Computed values

compound & system & functional & remark & result \\
\hline
bare W(110) & W(CO)6 adsorbed on a full inhibitor layer of aniline (bound by aniline → C6H6N* + ½ H2; 2.7 per nm²), 1.48 nm² cell & r2SCAN+rVV10 & - & shortest distance from the molecule's O to an inhibitor's H 2.48 Å; height of the precursor's W above the undisturbed layer's top heavy atom 1.6 Å; net Bader charge of the adsorbed molecule -0.06 e \\
clean molybdenum (110) surface & tris(tert-butoxy)(hydroxy)silane adsorbed on a full inhibitor layer of aniline (bound by aniline → C6H6N* + ½ H2; 2.6 per nm²), 1.54 nm² cell & r2SCAN+rVV10 & - & shortest distance from the molecule's O to an inhibitor's H 2.18 Å; height of the precursor's Si above the undisturbed layer's top heavy atom 3.9 Å; net Bader charge of the adsorbed molecule -0.02 e \\
a-SiO2 slab with 4.1 surface OH per nm² & Mo(CO)6 adsorbed on a full inhibitor layer of octylphosphonic acid (bound by OctPO3H2 + OH* → PC8H18O3* + H2O; 4.1 per nm²), less one molecule per cell,, 1.45 nm² cell & r2SCAN+rVV10 & one patch of a glass that a learned potential made; the reference layer relaxed to a lower form; the slab has a lower form & shortest distance from the molecule's O to an inhibitor's H 2.52 Å; height of the precursor's Mo above the undisturbed layer's top heavy atom 1.0 Å; net Bader charge of the adsorbed molecule -0.03 e \\
clean platinum (111) surface & MoO2Cl2 adsorbed on a full inhibitor layer of butanal (bound by butanal → C4H7O* + ½ H2; 5.4 per nm²), 1.67 nm² cell & r2SCAN+rVV10 & the reference layer relaxed to a lower form & shortest distance from the molecule's O to an inhibitor's H 2.49 Å; height of the precursor's Mo above the undisturbed layer's top heavy atom 2.4 Å; net Bader charge of the adsorbed molecule -0.18 e \\
bare TiN(100) slab & MoO2Cl2 adsorbed on a full inhibitor layer of methanethiol (bound by MeSH → CH3S* + ½ H2; 6.2 per nm²), 1.78 nm² cell & r2SCAN+rVV10 & it binds more strongly between the inhibitors; its electronic state is in doubt & shortest distance from the molecule's O to an inhibitor's H 2.37 Å; height of the precursor's Mo above the undisturbed layer's top heavy atom 2.4 Å; net Bader charge of the adsorbed molecule -0.36 e \\
a-Ta2O5 slab with 4.7 surface OH per nm² & tricarbonyl(trimethylenemethane)ruthenium adsorbed on a full inhibitor layer of butylphosphonic acid (bound by BuPO3H2 + OH* → PC4H10O3* + H2O; 4.7 per nm²), less one molecule per cell,, 1.27 nm² cell & r2SCAN+rVV10 & one patch of a glass that a learned potential made; the reference layer relaxed to a lower form; the slab has a lower form & shortest distance from the molecule's O to an inhibitor's H 2.14 Å; height of the precursor's Ru above the undisturbed layer's top heavy atom 0.3 Å; net Bader charge of the adsorbed molecule 0.00 e \\
clean ruthenium (0001) surface & dicobalt hexacarbonyl tert-butylacetylene adsorbed on a full inhibitor layer of (dimethylamino)trimethylsilane (bound by SiMe3(NMe2) → SiC5H14N* + ½ H2; 1.9 per nm²), 1.57 nm² cell & r2SCAN+rVV10 & it binds more strongly between the inhibitors & shortest distance from the molecule's O to an inhibitor's H 2.61 Å; height of the precursor's Co above the undisturbed layer's top heavy atom 3.2 Å; net Bader charge of the adsorbed molecule -0.26 e \\